DFT results

Within BEEF-vdW, the (001) surface of Cr2ZrS4 (space group #12) (16.2 Å slab) is found to have a density of states N(E) averaged over approximately EF ± 0.2 eV of 0.493 states/eV per atom, a spin polarisation near the Fermi level of 41.18 % and a maximum atom-resolved spin moment of 2.896 Bohr magnetons.